formula & symmetry & case & functional & remark & result \\
\hline
ordered In$_{0.25}$Ga$_{1.75}$O$_{3}$ & P-1 & substitutional magnesium on the gallium site (MgGa), Wyckoff position 2i (0.28, 0.04, 0.04) & DFT-HSE06 & further charges may be stable & (+/0) defect level above the top of the valence band 0.19 eV; (+/0) defect level below the bottom of the conduction band 3.74 eV; (0/-) defect level above the top of the valence band 0.84 eV; (0/-) defect level below the bottom of the conduction band 3.09 eV \\
ReOF$_{4}$(001) surface & C2/c & terminated by F (out of ReF$_{2}$) over O, F, Re, 2 F, F, F, ReF (out of ReF$_{2}$), F, O, O, F, ReF$_{2}$, O, F, F, Re, F, 2 F, 2 F, F, Re, F, F, O, ReF$_{2}$ and F, from the bulk band edges & r²SCAN+rVV10 & - & electron affinity (EA) 5.4 eV \\
monoclinic RbTaO$_{3}$ & C2/m & substitutional promethium on the rubidium site (PmRb), Wyckoff position 4i (0.34, 0, 0.26), at the chemical potential limit that most favours the defect & r²SCAN with HSE06 band edges & further charges may be stable & defect formation energy at mid-gap -1.41 eV \\
Ta2PdS6 & C2/m & Mo on Ta's site & r²SCAN+rVV10 with HSE06 band edges & - & N$_{unpaired}$ (q = +1) 0.00; N$_{unpaired}$ (q = 0) 1 \\
ordered Mg$_{0.75}$Hg$_{0.25}$Se & Pmn2$_{1}$ & substitutional vanadium on the magnesium site, 4b site (0.25, 0.33, 0.5), under growth conditions most favorable to the defect & r²SCAN+rVV10 with HSE06 band edges & - & defect formation energy at mid-gap 0.80 eV \\
LiBeP & P4/nmm & substitutional aluminum on the beryllium site (AlBe) & r²SCAN with HSE06 band edges & - & (+/0) defect level above the top of the valence band 1.75 eV; (+/0) defect level below the bottom of the conduction band 0.02 eV \\
Ba$_{2}$IrO$_{6}$(0001) surface & P6$_{3}$mc & terminated by BaO$_{3}$ over Ir and, on the other side, terminated by Ba over 3 O & DFT-r2SCAN & - & mean E$_{surf}$ 0.41 J m-2; mean surface stress (f$_{xx}$ + f$_{yy}$)/2 (tension positive) 0.7 N/m \\
YOF & P2$_{1}$/c & oxygen-on-fluorine antisite (OF) & r²SCAN with HSE06 band edges & - & zero-phonon energy for electron capture at a centre of charge 0 5.31 eV; reorganisation energy λ for electron capture by a centre of charge 0 1.42 eV; average vibrational quantum for electron capture by a centre of charge 0 44 meV; S (Huang–Rhys, lower bound) for e⁻ capture at q = 0 32.1; configuration-coordinate crossing-point barrier for electron capture by the 0 charge state 2.66 eV; peak photon energy emitted if electron capture by the 0 charge state is radiative 3.89 eV \\
M-YTaO4 & C2/c & N on O's site, site 8f at 0.24 0.47 0.21, in the growth that favours it most & r²SCAN with HSE06 band edges & - & defect formation energy at mid-gap 1.40 eV \\
zinc-blende InP & - & complex of substitutional beryllium on the indium site and substitutional beryllium on the indium site (BeIn–BeIn) & DFT-r2SCAN & the host may rearrange around Be_In–Be_In(0) & (0/2-) defect level above the top of the valence band 0.12 eV \\
CdAl$_{4}$Sb$_{4}$S(11-20) surface & R3m & terminated by CdAl$_{4}$Sb$_{4}$S over CdAl$_{4}$Sb$_{4}$S, from the bulk band edges & r²SCAN+rVV10 & - & electron affinity (EA) 4.1 eV \\
LaAlSi$_{2}$(10-11) surface & P-3m1 & terminated by Si over Al & DFT-r2SCAN & - & scalar surface stress ½ Tr f (positive if tensile) -0.1 N/m \\